Calculated properties

Within ωB97M-V//ωB97X-D3(BJ), the gas-phase reaction Si(CH3)2(N(CH3)2)2 + SiH3OH → Si(CH3)2(OSiH3)(N(CH3)2) + HN(CH3)2 (second reactant: a molecular model of a lone silanol, in its smallest model; surface modeled: silica) (remark: not checked against measurements) is found to have a reaction enthalpy at 298 K of -66.2 kJ/mol, a Gibbs energy of reaction at 100 °C and 1 bar of -69.9 kJ/mol, a Gibbs energy of reaction at 200 °C and 1 bar of -70.6 kJ/mol, a Gibbs energy of reaction at 300 °C and 1 bar of -71.1 kJ/mol and a Gibbs energy of reaction at 400 °C and 1 bar of -71.5 kJ/mol.
Within ωB97M-V//PBE0-D3(BJ), the gas-phase reaction Co(dmap)2 + H2O → Co(OH)(dmap) + Hdmap (dmap: 1-dimethylamino-2-propoxo) (remark: not checked against measurements) is found to have a reaction enthalpy at 298 K of 89.9 kJ/mol, a Gibbs energy of reaction at 298 K and 1 bar of 62 kJ/mol, a Gibbs energy of reaction at 500 K and 1 bar of 44 kJ/mol and a Gibbs energy of reaction at 700 K and 1 bar of 25 kJ/mol.
the gas-phase reaction ZrH4 + H2O → ZrH3(OH) + H2 was studied in PBE0-D3(BJ) (remark: not checked against measurements), where its reaction enthalpy at 298 K equals -196.2 kJ/mol and its reaction entropy at 298 K and 1 bar equals -9 J/(mol K).
Within ωB97M-V//PBE0-D3(BJ), the gas-phase reaction SiHMe3 + H2O → SiMe3(OH) + H2 is found to have a reaction enthalpy at 298 K of -91.5 kJ/mol, a Gibbs energy of reaction at 298 K and 1 bar of -86 kJ/mol, a Gibbs energy of reaction at 500 K and 1 bar of -83 kJ/mol and a Gibbs energy of reaction at 700 K and 1 bar of -81 kJ/mol.